Computed values

GGA-PBEsol predicts that Y(In) (site 1 of 2) in indium antimonide-IV (Cmcm, orthorhombic) (1-in-12 replacement) has a density of electronic states g(E) within roughly 0.4 eV on either side of the Fermi level of 0.394 states/eV per atom.
GGA-PBEsol gives the (0 0 1) face of PuSi (plutonium monosilicide) (Pnma, orthorhombic) (8.4 Å thick film) a magnetization M of 2.93 μB/atom.